Calculated properties

When an O atom (bonded to 3 In and 1 Zn at 2.00 to 2.29 Å) in amorphous In-Ga-Zn oxide (In:Ga:Zn = 4:2:3) (defect-free, quenched sample 1) is calculated with HSE06 on r2SCAN geometries (remark: such values missed their lab check; a learned potential made the glass), the C_Q(¹⁷O) is -2.19 MHz.